First-principles data

- diamond cubic Si [Fd-3m, #227], carbon–carbon complex (C(i)–C(i)), charge -1, spin 1/2, about Cs symmetry, nucleus: Si with 4 Si at 2.32 to 2.36 Å, 3.14 Å from the atom with the most spin, mean of 2 alike: hybrid DFT (HSE06) spin density integrated over the atom's Voronoi cell 0.035 electrons, s-projected spin magnetization within the atom's PAW sphere 0.004 electrons, spin-up minus spin-down p occupation in the atom's PAW sphere 0.012 electrons, d-orbital spin population in the atom's PAW sphere 0.001 electrons
- 4H-SiC [P63mc, #186], zinc at the silicon position (Zn(Si)), 4H polytype, charge -1, spin 1/2, on the hexagonal site of Si, about Cs symmetry, nucleus: C with 4 Si at 1.89 to 1.90 Å, 2.93 Å from the atom with the most spin, mean of 2 alike: r2SCAN on HSE06 geometries spin density integrated over the atom's Voronoi cell 0.055 electrons